First-principles data

Crystal; System; Theory; Remark; Result; experiment
interface between Ni(001) and LaAlO3(11−20) (rhombohedral perovskite structure); -; r²SCAN+rVV10 with HSE06 band edges; -; φBn 1.57 eV; -
MgAg(100) on CaS(100); -; r²SCAN+rVV10 with HSE06 band edges; this method failed a lab check: a barrier's change between two metals on one substrate; "φBn 0.97 eV; φBp 2.42 eV"; -
AuZn(110) on AgInSe2(101); -; r²SCAN+rVV10 with HSE06 band edges; this method failed a lab check: a barrier's change between two metals on one substrate; "φBn -0.07 eV; φBp 0.96 eV"; -
Fm-3m HfC(100) on P42/m PdS(001); -; r²SCAN+rVV10 with HSE06 band edges; this method failed a lab check: a barrier's change between two metals on one substrate; "φBn -0.16 eV; φBp 1.04 eV"; -
TaRh3 contact to Ge(110); -; r²SCAN with HSE06 band edges; this method failed its lab check; "φBn 0.57 eV; φBp 0.09 eV"; -
Mo3P on CdTe(001); -; r²SCAN with HSE06 band edges; this method failed its lab check; "φBn 0.63 eV; φBp 0.61 eV"; -
SnS2 monolayer/In(101) interface; -; r²SCAN+rVV10 with HSE06 band edges; this method failed a lab check: a barrier's change between two contacts, against spectra; "φBn 0.155 eV; φBp 2.308 eV"; -
Nb4O5(100) on CdTe(110); -; r²SCAN+rVV10 with HSE06 band edges; this method failed a lab check: a barrier's change between two metals on one substrate; "φBn -0.11 eV; φBp 1.40 eV"; -
Al0.8Er0.2O1.5/WSe2 monolayer stack; -; r²SCAN with hybrid band edges; "a learned potential made the glass; this method failed its lab check; 4f levels left out"; "conduction band offset (CBO, the insulator relative to the semiconductor) 1.662 eV; valence band offset (VBO, barrier for holes) 3.405 eV"; -
Al2Hf2O7/WS2 monolayer stack; -; r²SCAN with hybrid band edges; "a learned potential made the glass; this method failed its lab check"; "conduction band offset (CBO, the insulator relative to the semiconductor) 1.974 eV; valence band offset (VBO, barrier for holes) 2.578 eV"; -
SrMg(110) on ZnTe(110); -; r²SCAN+rVV10 with HSE06 band edges; this method failed a lab check: a barrier's change between two metals on one substrate; "φBn 0.97 eV; φBp 1.07 eV"; -
TiSi(010)/Si(110) contact with C dopant atoms on interfacial Si sites; areal density 1.59 × 10¹⁴ cm⁻²; r²SCAN; "another sort of site lies lower; an idealized interface; this method failed its lab check"; "ΦBn 0.33 eV; p-type SBH 0.45 eV"; -
Pm-3m Cu3Au(110) on Pbcm CaNb2O4(010); -; r²SCAN+rVV10 with HSE06 band edges; this method failed a lab check: a barrier's change between two metals on one substrate; "φBn 2.06 eV; φBp 0.03 eV"; -
Ru2Si on diamond(111); -; r²SCAN with HSE06 band edges; this method failed its lab check; "φBn 4.27 eV; φBp 1.02 eV"; -
HfPd3 on AlAs(001); -; r²SCAN with HSE06 band edges; this method failed its lab check; "φBn 0.97 eV; φBp 1.02 eV"; -
I4/mcm Hf2Si(101) on P63mc GaN(10-10); -; r²SCAN+rVV10 with HSE06 band edges; this method failed a lab check: a barrier's change between two metals on one substrate; "φBn 0.70 eV; φBp 2.50 eV"; -
Ti2Cu3 contact to Si(100); -; r²SCAN with HSE06 band edges; this method failed its lab check; "φBn 0.36 eV; φBp 0.76 eV"; -
Gd3Si5 on Si(001), with segregated Cl; -; r²SCAN with HSE06 band edges; "this method failed its lab check; 4f levels left out"; "φBn 0.52 eV; φBp 0.60 eV"; -
ThRh3(100) on ScPtSb(100); -; r²SCAN+rVV10 with HSE06 band edges; this method failed a lab check: a barrier's change between two metals on one substrate; "φBn 0.95 eV; φBp -0.18 eV"; -
Mo3Si contact to Si(111), with segregated B; -; r²SCAN with HSE06 band edges; this method failed its lab check; "φBn 0.49 eV; φBp 0.63 eV"; -
VP4 contact to SiGe(100); -; r²SCAN with HSE06 band edges; this method failed its lab check; "φBn 0.81 eV; φBp 0.23 eV"; -
Y0.6Ho0.4O1.5/4H-SiC stack; -; r²SCAN with hybrid band edges; "a learned potential made the glass; this method failed a lab check: barrier for electrons; 4f levels left out"; conduction band offset (CBO, the insulator relative to the semiconductor) -0.126 eV; -
Ti contact to Si(110); -; r²SCAN with HSE06 band edges; -; "φBn 0.20 eV; φBp 0.91 eV"; Ti on Si: Schottky barrier for electrons 0.5 eV ((111) face, n-type), Schottky barrier for holes 0.61 eV (p+ Si contact)
Ta2Co contact to 4H-SiC(000-1); -; r²SCAN with HSE06 band edges; this method failed its lab check; "φBn 1.33 eV; φBp 1.81 eV"; -
rock-salt NbN(100) on cubic GeTe(100); -; r²SCAN+rVV10 with HSE06 band edges; this method failed a lab check: a barrier's change between two metals on one substrate; "φBn -0.03 eV; φBp 0.31 eV"; -
Bi4Se3(0001) on TaON(100); -; r²SCAN+rVV10 with HSE06 band edges; this method failed a lab check: a barrier's change between two metals on one substrate; "φBn 0.37 eV; φBp 2.70 eV"; -
Sb on InGaP2(110); -; r²SCAN with HSE06 band edges; "this method failed a lab check: a barrier's change between two contacts on one III–V crystal; this method failed a lab check: a barrier's change between two nitrides or other such compounds on Si or Ge"; "φBn 0.84 eV; φBp 0.89 eV"; -
NbRh3 on 4H-SiC(000-1); -; r²SCAN with HSE06 band edges; this method failed its lab check; "φBn 1.08 eV; φBp 2.05 eV"; -
VB on InAlAs2(001); -; r²SCAN with HSE06 band edges; this method failed its lab check; "φBn 0.62 eV; φBp 0.74 eV"; -
Ir(100) on CrN(100); -; r²SCAN+rVV10 with HSE06 band edges; this method failed a lab check: a barrier's change between two metals on one substrate; "φBn 0.25 eV; φBp 1.37 eV"; -
WC(10-11) on rhombohedral MoS2(0001); -; r²SCAN+rVV10 with HSE06 band edges; this method failed a lab check: a barrier's change between two metals on one substrate; "φBn 0.53 eV; φBp 0.88 eV"; -
interface between Tl(0001) and ZrO2(−111) (baddeleyite structure); -; r²SCAN+rVV10 with HSE06 band edges; -; φBn 1.07 eV; -